First-principles data

Within r2SCAN meta-GGA, GaAu8 (#71) is found to have a resistivity times mean free path along worst axis of 11.9 ×10⁻¹⁶ Ω m².

C32H16CuF12N8Sb2 (P-1) was studied in r2SCAN+rVV10, where its electrons per atom (filled shells, F 2p) equals 5.6 and its band centre from the Fermi level (filled shells, F 2p) equals -4.65 eV.

IrHF6 (#12) was studied in r2SCAN+rVV10 shifted to the HSE06 gap, where its refractive index at long wavelengths equals 1.76, its electronic permittivity equals 3.08, its refractive index at 589 nm equals 1.75, its birefringence at long wavelengths equals 0.250, its birefringence at 589 nm equals 0.295 and its onset of direct absorption at 1 per μm equals 1.94 eV.

Within r2SCAN meta-GGA, the Mössbauer signal from 193Ir nuclei in Pt3IrSc2Si4 (#115) is found to have an isomer shift against Ir metal (Ir) of -0.18 mm/s.